Simulation summary

HSE06 on r2SCAN geometries predicts that an O atom (bonded to 4 In at 2.22 to 2.29 Å) in amorphous oxide with a metal composition of In:Ga:Zn = 10:1:1 (undefected host, quenched structure no. 3) (remark: such values missed their lab check; a learned potential made the glass) has a ¹⁷O QCC (C_Q) of -2.88 MHz.

HSE06 on r2SCAN geometries predicts that an O atom (bonded to 2 In and 1 Zn; 3.27 Å from the defect) at an O vacancy holding one H (charge -1; as H on metal; the missing O was bonded to 2 Ga and 2 Zn; nearest metals Zn at 2.0 Å, Ga at 2.0 Å, Zn at 2.0 Å, Ga at 2.4 Å and Zn at 3.3 Å) in amorphous form of InGaZnO4 (remark: such values missed their lab check; a learned potential made the glass; metals trap two of the electrons, and in HSE06 such forms are almost never as stable as charge +1) has a ¹⁷O QCC (C_Q) of 5.10 MHz.

r²SCAN predicts that an O atom (bonded to 3 In and 1 Ga; 3.68 Å from the defect) at an O vacancy (charge +2; the missing O was bonded to 3 In; nearest metals In at 2.6 Å, In at 2.6 Å, In at 2.7 Å, In at 3.1 Å and In at 3.5 Å) in amorphous oxide with a metal composition of In:Ga:Zn = 3:1:1 (remark: such values missed their lab check; a learned potential made the glass; the sign means little, as η is near 1) has a ¹⁷O QCC (C_Q) of 1.49 MHz and a η_Q of 1.

r²SCAN gives an O atom (bonded to 2 In and 1 Zn; to 2 In and 2 Zn without the defect; 2.91 Å from the defect) at an O vacancy (charge 0; the missing O was bonded to 2 In and 1 Ga; nearest metals Ga at 1.5 Å, In at 1.8 Å, Zn at 3.2 Å, In at 3.3 Å and Zn at 3.4 Å) in amorphous oxide with a metal composition of In:Ga:Zn = 5:1:6 (remark: such values missed their lab check; a learned potential made the glass; includes a lasting rearrangement of the glass) a ¹⁷O QCC (C_Q) of 3.94 MHz and a η_Q of 0.77.

r²SCAN predicts that an O atom (neighbours Ga at 2.01 Å (which has 4 O), Ga at 2.01 Å (4 O), Zn at 2.06 Å (4 O), Zn at 2.14 Å (4 O); 2.21 Å from the defect) at an O vacancy (charge +2; the missing O was bonded to 1 In, 1 Ga and 2 Zn; nearest metals Zn at 2.1 Å, Zn at 2.2 Å, In at 2.4 Å, Ga at 2.5 Å and In at 3.0 Å) in amorphous oxide with a metal composition of In:Ga:Zn = 2:1:3 (remark: such values missed their lab check; a learned potential made the glass) has a ¹⁷O QCC (C_Q) of 2.18 MHz and a η_Q of 0.70.

r²SCAN gives an O atom (bonded to 2 Ga and 2 Zn; 2.64 Å from the defect) at an O vacancy holding one H (charge -1; as H on metal; the missing O was bonded to 1 In and 2 Ga; nearest metals Ga at 2.0 Å, In at 2.1 Å, Ga at 2.2 Å, Ga at 2.6 Å and Ga at 3.4 Å) in amorphous In-Ga-Zn oxide (In:Ga:Zn = 2:3:1) (remark: such values missed their lab check; a learned potential made the glass; it may ionize in a larger cell; metals trap two of the electrons, and in HSE06 such forms are almost never as stable as charge +1) a ¹⁷O QCC (C_Q) of -1.99 MHz and a η_Q of 0.35.

HSE06 on r2SCAN geometries predicts that an O atom (bonded to 2 Ga and 1 Zn; 2.62 Å from the defect) at an O vacancy (charge 0; the missing O was bonded to 2 In and 1 Ga; nearest metals Ga at 1.4 Å, In at 1.8 Å, In at 2.3 Å, Zn at 2.7 Å and Zn at 3.4 Å) in amorphous oxide with a metal composition of In:Ga:Zn = 4:2:3 (remark: such values missed their lab check; a learned potential made the glass) has a ¹⁷O QCC (C_Q) of 3.27 MHz.

HSE06 on r2SCAN geometries gives an O atom (bonded to 2 In and 1 Zn at 1.91 to 2.10 Å) in amorphous InZnO_x (In/Zn = 1/1) (undefected host, quenched structure no. 4) (remark: such values missed their lab check; a learned potential made the glass) a ¹⁷O QCC (C_Q) of 4.17 MHz.

LAK on r2SCAN geometries gives an O atom (bonded to 3 In and 1 Ga; 2.88 Å from the defect) at an O vacancy holding one H (charge -1; as H on metal; the missing O was bonded to 3 In and 1 Ga; nearest metals Ga at 1.7 Å, In at 1.8 Å, In at 2.5 Å, Ga at 3.6 Å and Ga at 3.7 Å) in amorphous InGaO_x (In/Ga = 1/1) (remark: such values missed their lab check; a learned potential made the glass; metals trap two of the electrons, and in HSE06 such forms are almost never as stable as charge +1) a ¹⁷O QCC (C_Q) of 2.67 MHz.

HSE06 on r2SCAN geometries gives an O atom (bonded to 1 In, 1 Ga and 2 Zn; 2.80 Å from the defect) at an O vacancy holding one H (charge -1; as H on metal; the missing O was bonded to 1 In, 1 Ga and 1 Zn; nearest metals In at 2.0 Å, Zn at 2.1 Å, Ga at 2.6 Å, Ga at 3.2 Å and Zn at 3.5 Å) in amorphous oxide with a metal composition of In:Ga:Zn = 1:2:1 (remark: such values missed their lab check; a learned potential made the glass; metals trap two of the electrons, and in HSE06 such forms are almost never as stable as charge +1; includes a lasting rearrangement of the glass) a ¹⁷O QCC (C_Q) of 3.57 MHz.

r²SCAN predicts that an O atom (bonded to 4 Zn at 1.94 to 2.21 Å) in amorphous Ga-Zn oxide (Ga:Zn = 1:5) (defect-free, quenched sample 2) (remark: such values missed their lab check; a learned potential made the glass) has a ¹⁷O QCC (C_Q) of 2.51 MHz and a η_Q of 0.18.

HSE06 on r2SCAN geometries predicts that an O atom (bonded to 1 In and 2 Ga; 2.96 Å from the defect) at an O vacancy holding one H (charge -1; as H on metal; the missing O was bonded to 1 In, 1 Ga and 1 Zn; nearest metals Ga at 1.9 Å, Zn at 1.9 Å, In at 2.2 Å, In at 3.5 Å and Ga at 3.5 Å) in amorphous oxide with a metal composition of In:Ga:Zn = 2:1:2 (remark: such values missed their lab check; a learned potential made the glass; it may ionize in a larger cell; metals trap two of the electrons, and in HSE06 such forms are almost never as stable as charge +1) has a ¹⁷O QCC (C_Q) of -3.50 MHz.